Calculated properties

cubic BAs [F-43m], S on As's site, neutral, 1 unpaired electron | HSE (remark: from a small supercell, whose images affect the defect strongly; the force constants are rough) | stretching force constant between S and B (the 3 nearest B) 6.6 eV/Å² | stretching force constant between S and B (the 4th nearest B) 0.3 eV/Å²